Simulation summary

bare Mo(110) surface, surface Mo atom (bonded to 10 Mo, and to 2 C of the adsorbate; 0.1 Å above the adsorbate-free surface's top heavy atom; one of 2 alike) beside intact adsorbed RuCp2, coverage 0.89 per nm²
functional: r²SCAN+rVV10
remark: partly dissociated, with a bond stretched by over 18%
shortest Mo–Mo bond length: 2.69 Å
Mo-Mo bond length (max): 3.18 Å
minimum substrate–adsorbate bond length d(Mo–C): 2.30 Å
d_max(Mo–C_ads): 2.59 Å